Calculated properties

hexagonal Y3Li (P6_3/mmc, no. 194) was studied in WC (remark: doubtful: it includes the strain energy of another functional's geometry), where its mixing energy relative to Li and Y in the P63/mmc structure equals 189.8 meV atom⁻¹.